Simulation summary

MGGAC run on HgInF₅ (No. 63) finished: CBM effective mass = 0.46 mₑ
HISS run on ZnGaAlS₂O₂ (No. 5) finished: CBM effective mass = 0.33 mₑ